First-principles data

compound	symmetry	system	functional	remark	result
Ti-Cu-Ag compound TiCuAg	No. 194	-	HISS	-	mean atomic volume 15.1 Å3/atom
sodium lithium aluminum iodide (Na₂LiAlI₄)	No. 139	-	WC	-	ΔHf -1.07 eV atom⁻¹
iron cobalt germanide (FeCo₄Ge₃)	No. 123	-	hybrid DFT (HSE06)	-	ΔHf -0.09 eV atom⁻¹
scandium gallium aluminum nitride (Sc₂GaAlN₄)	No. 10	uniaxial [100] strain of -1%	hybrid DFT (HSE06)	-	calculated Eg (direct) 2.226 eV
PtZrSe₃Te	No. 156	-	rev-vdW-DF2	-	min. optical phonon freq. at Γ (imag. as negative) 26.76 1/cm
Ti-Mo compound TiMo₂	No. 65	-	EAM (force field)	without LO-TO splitting	highest Γ-point phonon frequency 298 1/cm
Ta₄ZnGeC₂	No. 187	-	DFT-PBEsol	-	electron-phonon resistivity at 300 K 53.6 micro-ohm cm
Zr2Ta2SiGe	Imma	-	DFT (LDA)	-	D(E) averaged from about 0.4 eV below to about 0.4 eV above EF 0.432 states/eV per atom